| compound | symmetry | theory | remark | result |
|---|---|---|---|---|
| Fe2Co3Ni3 | Pmmm | r2SCAN+rVV10 | doubtful: it includes the strain energy of another functional's geometry | energy of formation -0.08 eV per atom |
| MgMnRh4O8 | F-43m, no. 216 | GGA-PBE | - | mean electron mass 0.61 electron masses |